Crystal & Symmetry & Theory & Average electron effective mass [mₑ] \\
\hline
Mg2Zn2S3Se & P3m1 & PBEsol & 0.19 \\